an isolated pair of neutral O and Rb atoms, lowest electronic state found, head-on collision, by centre-of-mass energy
functional: scalar-relativistic r²SCAN
remark: not checked against measurements
distance of closest approach (at 1000 eV): 0.424 Å
distance of closest approach (at 3000 eV): 0.2746 Å

an isolated pair of neutral Ag and Ta atoms, lowest electronic state found, head-on collision, by centre-of-mass energy
functional: scalar-relativistic r²SCAN
remark: not checked against measurements
distance of closest approach (at 300 eV): 0.956 Å
distance of closest approach (at 1000 eV): 0.726 Å
distance of closest approach (at 3000 eV): 0.535 Å